Calculated properties

Crystal & Theory & Remark & Energy of the configuration with broken surface bonds relative to the lowest-energy intact one [eV] \\
\hline
Nb_4 on clean TiC(100) & r²SCAN+rVV10 & this method missed its lab check; reactions weren't searched for, so a lower one may exist & 2.31 \\
Pt_2 adsorbed on the (2×1) O/W(110) surface with 0.50 ML O in triply coordinated sites & r²SCAN+rVV10 & this method missed its lab check; reactions weren't searched for, so a lower one may exist & -0.23 \\
Nb 5-mer on clean Ge(100) reconstructed p(2×2) with buckled dimers & r²SCAN+rVV10 & this method missed its lab check; reactions weren't searched for, so a lower one may exist & -0.52 \\
a 6-atom Mn cluster on α-cristobalite SiO2(101) with 2.4 OSiMe3 and 2.4 OH per nm² & r²SCAN+rVV10 & this method missed its lab check; reactions weren't searched for, so a lower one may exist & -1.67 \\